Computed values

Compound  Space group  Functional  Result
RbNaMnCl₄  P2₁/m, monoclinic  r2SCAN+U+rVV10  field gradient Vzz (Rb) -3.28 ×10²¹ V/m²; field gradient's asymmetry (Rb) 0.14; quadrupole coupling size (Rb) 10.6 MHz; highest NQR line (Rb) 5.31 MHz; field gradient Vzz (Na) -0.60 ×10²¹ V/m²; field gradient's asymmetry (Na) 0.17
PbFe₃(P₂O₇)₂  P2₁/c, monoclinic  r2SCAN+U  field gradient Vzz (Pb) -8.39 ×10²¹ V/m²; field gradient's asymmetry (Pb) 0.84
SrY₆Te₈  Fm3̄m, cubic  r2SCAN+rVV10  field gradient Vzz (Sr) 0.00 ×10²¹ V/m²; field gradient Vzz (Y) -1.14 ×10²¹ V/m²; field gradient's asymmetry (Y) 0.66
NbFeRuIr  Pmmm, orthorhombic  r2SCAN  field gradient Vzz (Ru) -6.83 ×10²¹ V/m²; field gradient's asymmetry (Ru) 0.98; quadrupole coupling size (Ru) 75.9 MHz; highest NQR line (Ru) 20.2 MHz
Cs₂MnVSe₄  Fddd, orthorhombic  r2SCAN+rVV10  field gradient Vzz (Cs) 1.71 ×10²¹ V/m²; field gradient's asymmetry (Cs) 0.89; quadrupole coupling size (Cs) 0.142 MHz; highest NQR line (Cs) 0.028 MHz; field gradient Vzz (Mn) -3.33 ×10²¹ V/m²; field gradient's asymmetry (Mn) 0.05
NiRh2  Immm  r2SCAN  field gradient Vzz (Ni) -1.30 ×10²¹ V/m²; field gradient's asymmetry (Ni) 0.94; quadrupole coupling size (Ni) 5.10 MHz; highest NQR line (Ni) 2.90 MHz; field gradient Vzz (Rh) 0.56 ×10²¹ V/m²; field gradient's asymmetry (Rh) 0.80
Ag₂CrV₂S₆  C2/m, monoclinic  r2SCAN  field gradient Vzz (Ag) -20.9 ×10²¹ V/m²; field gradient's asymmetry (Ag) 0.01; field gradient Vzz (Cr) 2.52 ×10²¹ V/m²; field gradient's asymmetry (Cr) 0.08; quadrupole coupling size (Cr) 9.14 MHz; highest NQR line (Cr) 4.57 MHz
CrIr2Zn2  I4/mmm  r2SCAN  field gradient Vzz (Cr) 2.19 ×10²¹ V/m²; field gradient's asymmetry (Cr) 0.08; quadrupole coupling size (Cr) 7.95 MHz; highest NQR line (Cr) 3.98 MHz; field gradient Vzz (Zn) -0.51 ×10²¹ V/m²; field gradient's asymmetry (Zn) 0.14
BaLaCuTeSe2  Pnma  r2SCAN+rVV10  field gradient Vzz (Ba) -3.10 ×10²¹ V/m²; field gradient's asymmetry (Ba) 0.95; quadrupole coupling size (Ba) 17.7 MHz; highest NQR line (Ba) 10.1 MHz; field gradient Vzz (La) 4.07 ×10²¹ V/m²; field gradient's asymmetry (La) 0.91
SrCrHO2  P4/mmm  r2SCAN  field gradient Vzz (Sr) -4.72 ×10²¹ V/m²; field gradient's asymmetry (Sr) 0.00; quadrupole coupling size (Sr) 34.8 MHz; highest NQR line (Sr) 5.80 MHz; field gradient Vzz (Cr) 6.54 ×10²¹ V/m²; field gradient's asymmetry (Cr) 0.00
Ba₂CaPd₄Sn₃  P4̄m2, tetragonal  r2SCAN  field gradient Vzz (Ba) -4.77 ×10²¹ V/m²; field gradient's asymmetry (Ba) 0.12; quadrupole coupling size (Ba) 27.2 MHz; highest NQR line (Ba) 13.7 MHz; field gradient Vzz (Ca) 3.90 ×10²¹ V/m²; field gradient's asymmetry (Ca) 0.00
CdZnO₂  I4̄2d, tetragonal  r2SCAN  field gradient Vzz (O) -0.92 ×10²¹ V/m²; field gradient's asymmetry (O) 0.16; quadrupole coupling size (O) 0.568 MHz; highest NQR line (O) 0.170 MHz
Sr₂GaGe₆  C2/m, monoclinic  r2SCAN  field gradient Vzz (Sr) -2.77 ×10²¹ V/m²; field gradient's asymmetry (Sr) 0.60; quadrupole coupling size (Sr) 20.4 MHz; highest NQR line (Sr) 3.30 MHz; field gradient Vzz (Ga) -4.96 ×10²¹ V/m²; field gradient's asymmetry (Ga) 0.03
CaIn₂SnO₆  R3, rhombohedral  r2SCAN  field gradient Vzz (Ca) 2.27 ×10²¹ V/m²; field gradient's asymmetry (Ca) 0.00; quadrupole coupling size (Ca) 2.24 MHz; highest NQR line (Ca) 0.480 MHz; field gradient Vzz (Sn) 1.80 ×10²¹ V/m²; field gradient's asymmetry (Sn) 0.00
YMg₂Ag₃  P4/mmm, tetragonal  r2SCAN  field gradient Vzz (Y) -4.11 ×10²¹ V/m²; field gradient's asymmetry (Y) 0.00; field gradient Vzz (Mg) 0.20 ×10²¹ V/m²; field gradient's asymmetry (Mg) 0.00; quadrupole coupling size (Mg) 0.983 MHz; highest NQR line (Mg) 0.295 MHz
Zr₄Sn₂CN  P3̄m1, trigonal  r2SCAN  field gradient Vzz (Sn) -28.9 ×10²¹ V/m²; field gradient's asymmetry (Sn) 0.00; field gradient Vzz (C) 0.18 ×10²¹ V/m²; field gradient's asymmetry (C) 0.00; field gradient Vzz (N) -0.14 ×10²¹ V/m²; field gradient's asymmetry (N) 0.00
Zn(VO)₂(PO₄)₂  Fdd2, orthorhombic  r2SCAN+U  field gradient Vzz (Zn) 5.60 ×10²¹ V/m²; field gradient's asymmetry (Zn) 0.04; quadrupole coupling size (Zn) 16.5 MHz; highest NQR line (Zn) 4.95 MHz; field gradient Vzz (V) 5.25 ×10²¹ V/m²; field gradient's asymmetry (V) 0.56
Ba₂SrZn₂Ge₂  R3̄m, rhombohedral  r2SCAN+rVV10  field gradient Vzz (Ge) -1.57 ×10²¹ V/m²; field gradient's asymmetry (Ge) 0.00; quadrupole coupling size (Ge) 7.46 MHz; highest NQR line (Ge) 1.24 MHz
Ba₃LaLuS₆  R3̄c, rhombohedral  r2SCAN+rVV10  field gradient Vzz (S) -0.93 ×10²¹ V/m²; field gradient's asymmetry (S) 0.90; quadrupole coupling size (S) 1.55 MHz; highest NQR line (S) 0.877 MHz
Co2Nb2O7  C2/m  r2SCAN+U  field gradient Vzz (Co) 5.58 ×10²¹ V/m²; field gradient's asymmetry (Co) 0.13; quadrupole coupling size (Co) 56.6 MHz; highest NQR line (Co) 12.1 MHz; field gradient Vzz (Nb) 3.76 ×10²¹ V/m²; field gradient's asymmetry (Nb) 0.50
Pd₈Cu₂Si  C2/m, monoclinic  r2SCAN  field gradient Vzz (Cu) 0.69 ×10²¹ V/m²; field gradient's asymmetry (Cu) 0.37; quadrupole coupling size (Cu) 3.67 MHz; highest NQR line (Cu) 1.88 MHz; field gradient Vzz (Si) 3.96 ×10²¹ V/m²; field gradient's asymmetry (Si) 0.21
Y3Cu2Ag3  P-62m  r2SCAN  field gradient Vzz (Y) 3.50 ×10²¹ V/m²; field gradient's asymmetry (Y) 0.51; field gradient Vzz (Cu) 3.80 ×10²¹ V/m²; field gradient's asymmetry (Cu) 0.00; quadrupole coupling size (Cu) 20.2 MHz; highest NQR line (Cu) 10.1 MHz
Fe₂CoGe  P4/mmm, tetragonal  r2SCAN  field gradient Vzz (Ge) -0.41 ×10²¹ V/m²; field gradient's asymmetry (Ge) 0.00; quadrupole coupling size (Ge) 1.92 MHz; highest NQR line (Ge) 0.321 MHz
LiSrPuSe3  P21/m  r2SCAN+rVV10  field gradient Vzz (Li) 0.043 ×10²¹ V/m²; field gradient's asymmetry (Li) 0.16; quadrupole coupling size (Li) 0.042 MHz; highest NQR line (Li) 0.021 MHz; field gradient Vzz (Sr) 1.68 ×10²¹ V/m²; field gradient's asymmetry (Sr) 0.38
C8H9BrOS  P-1  r2SCAN+rVV10  field gradient Vzz (O) -19.6 ×10²¹ V/m²; field gradient's asymmetry (O) 0.70; quadrupole coupling size (O) 12.1 MHz; highest NQR line (O) 3.38 MHz; field gradient Vzz (S) -26.8 ×10²¹ V/m²; field gradient's asymmetry (S) 0.67
Ba₈AuSn₂  C2/m, monoclinic  r2SCAN  field gradient Vzz (Sn) -5.67 ×10²¹ V/m²; field gradient's asymmetry (Sn) 0.92
Cs₃Tl₃PbI₈  R3̄m, rhombohedral  r2SCAN+rVV10  field gradient Vzz (Cs) -5.49 ×10²¹ V/m²; field gradient's asymmetry (Cs) 0.13; quadrupole coupling size (Cs) 0.455 MHz; highest NQR line (Cs) 0.097 MHz; field gradient Vzz (Tl) 3.25 ×10²¹ V/m²; field gradient's asymmetry (Tl) 0.33
Ba₄RhI₂Cl  P2/m, monoclinic  r2SCAN+rVV10  field gradient Vzz (Rh) 12.2 ×10²¹ V/m²; field gradient's asymmetry (Rh) 0.33; field gradient Vzz (Cl) -1.82 ×10²¹ V/m²; field gradient's asymmetry (Cl) 0.27; quadrupole coupling size (Cl) 3.59 MHz; highest NQR line (Cl) 1.82 MHz
Nb₆MnRu  I4/mmm, tetragonal  r2SCAN  field gradient Vzz (Mn) -3.35 ×10²¹ V/m²; field gradient's asymmetry (Mn) 0.00; quadrupole coupling size (Mn) 26.7 MHz; highest NQR line (Mn) 8.01 MHz; field gradient Vzz (Ru) -6.77 ×10²¹ V/m²; field gradient's asymmetry (Ru) 0.00
SrCaHf₂O₆  Pmc2₁, orthorhombic  r2SCAN  field gradient Vzz (Sr) -4.92 ×10²¹ V/m²; field gradient's asymmetry (Sr) 0.52; quadrupole coupling size (Sr) 36.3 MHz; highest NQR line (Sr) 5.91 MHz; field gradient Vzz (Ca) -2.24 ×10²¹ V/m²; field gradient's asymmetry (Ca) 0.09
Sr₂CuRhO₆  I4/m, tetragonal  r2SCAN  field gradient Vzz (Sr) -5.15 ×10²¹ V/m²; field gradient's asymmetry (Sr) 0.00; quadrupole coupling size (Sr) 38.0 MHz; highest NQR line (Sr) 6.33 MHz; field gradient Vzz (Cu) -4.48 ×10²¹ V/m²; field gradient's asymmetry (Cu) 0.01
NaCu₂CoF₆  P1, triclinic  r2SCAN+U  field gradient Vzz (Na) -0.52 ×10²¹ V/m²; field gradient's asymmetry (Na) 0.98; quadrupole coupling size (Na) 1.30 MHz; highest NQR line (Na) 0.745 MHz; field gradient Vzz (Co) 8.88 ×10²¹ V/m²; field gradient's asymmetry (Co) 0.23